Computed values

1. (101)-oriented α-cristobalite SiO2 with a single-silanol surface concentration of 4.9 × 10¹⁴ cm⁻², C atom (in C5H9N2, which has no bond to the surface; bonded to H and 2 N) of reacted 1,3-dimethylimidazol-2-ylidene (turned into C5H9N2 (with H from the slab, with no bond to the surface)), adsorbed at an areal density of 0.61/nm²: PBEsol ΔSCF on r2SCAN+rVV10 geometries (remark: not checked against measurements; other products may be lower) core-level C 1s binding-energy shift (relative to C bonded to 2 N in gaseous IMe) 2.73 eV